Computed values

With PBE+U, we obtain for GdRe2B2 (space group Fddd) a lattice constant a of 7.021 Å, a lattice constant b of 9.133 Å and a lattice constant c of 9.492 Å.
With DFT-PBE, we obtain for Ba$_{2}$SrPbO (space group P4/mmm) (+2.4% (001) biaxial strain) a lattice constant a of 5.638 Å, a lattice constant c of 5.177 Å, a density of 5.909 g/cm³, a mean distance to the nearest neighbour of 2.928 Å, a shortest distance from Pb to its first shell of neighbours of 3.827 Å and a longest distance from Pb to its first shell of neighbours of 3.986 Å.
Calculations on L12 Cu$_{3}$Ag with DFT (r2SCAN) yield a lattice constant a of 3.730 Å, a density of 9.554 g/cm³, a mean distance to the nearest neighbour of 2.637 Å, a shortest distance from Cu to its first shell of neighbours of 2.637 Å and a longest distance from Cu to its first shell of neighbours of 2.637 Å.
With DFT-PBEsol, we obtain for Ba$_{2}$TaRuO$_{6}$ (space group P4/mmm) a lattice constant a of 4.043 Å, a lattice constant c of 8.022 Å, a density of 8.264 g/cm³ and a mean distance to the nearest neighbour of 2.146 Å.